Simulation summary

Crystal	Symmetry	Case	Method	Remark	Result
Be5Te3Se2	I-4m2	-	r2SCAN + SOC	-	intrinsic thermopower at 900 K with a scattering rate proportional to the density of states -111 uV/K
ordered LiTa0.125Nb0.875O3	R3	titanium substituting for niobium, 9b lattice site, (x, y, z) = (0.17, 0.83, 0.11), growth limit where this defect forms most easily	r2SCAN with HSE06 band edges	further charges may be stable	formation energy for E_F in the middle of the band gap 0.56 eV
AgSnAsTe3	P21/m	-	HSE06 + SOC	-	intrinsic Seebeck coefficient along the direction of highest electrical conductivity at 600 K 176 uV/K; intrinsic Seebeck coefficient along the direction of highest electrical conductivity at 900 K 77 uV/K
gadolinium zirconium fluoride GdZrF7	P21	Gd 3d5/2 core level	HSE06	-	binding energy relative to the valence band maximum 1178.74 eV
Hf-Rh-Al compound Hf6Rh7Al16	Fm-3m	-	r²SCAN	-	lowest bulk plasmon energy 18.74 eV
AsCuGa2S2	I-4m2	-	r²SCAN	-	rms thermal displacement of Cu atoms parallel to c at 298 K 0.124 Å; rms displacement of Cu perpendicular to c at 298 K 0.121 Å; rms thermal displacement of Ga atoms parallel to c at 298 K 0.095 Å; rms displacement of Ga perpendicular to c at 298 K 0.093 Å; rms thermal displacement of As atoms parallel to c at 298 K 0.088 Å; rms displacement of As perpendicular to c at 298 K 0.089 Å
K2O8PdS2	P-1	evaluated at temperature T = 300 K	r²SCAN	-	phononic part of the thermal conductivity 1.4 W/mK; isotopically pure lattice thermal conductivity 1.4 W/mK; polycrystalline lattice thermal conductivity (100 nm grain size) 1.2 W/mK; lattice contribution to the thermal diffusivity 0.81 mm²/s; anharmonic linewidth/frequency (heat-capacity-weighted, %) 3.7
Co on GaN(000-1)	-	-	r²SCAN	-	interface energy per unit area 2.29 J/m²
Ti-Nb-Ir compound Ti4NbIr	C2/m	-	r²SCAN	-	unsigned quadrupole coupling constant (QCC) of Ir 123 MHz; highest-frequency Ir NQR line 69.6 MHz
GaO3PS	P1	-	r²SCAN	-	root-mean-square displacement of gallium atoms along a at 298 K 0.094 Å; √⟨u_b²⟩ of Ga at 298 K 0.099 Å; rms thermal displacement of Ga atoms parallel to c at 298 K 0.105 Å; root-mean-square displacement of phosphorus atoms along a at 298 K 0.089 Å; √⟨u_b²⟩ of P at 298 K 0.094 Å; rms thermal displacement of P atoms parallel to c at 298 K 0.100 Å
MgTiIrPt	I-4m2	-	r²SCAN	-	EFG tensor eigenvalue V_zz for Pt 10.6 ×10²¹ V/m²; η_Q(Pt) 0.00
AgInSeTe	Cc	-	GW (G₀W₀@r2SCAN)	-	calculated minimum direct band gap 1.06 eV; bandgap calculated with spin–orbit coupling (SOC) 0.96 eV; calculated direct band gap with SOC 0.96 eV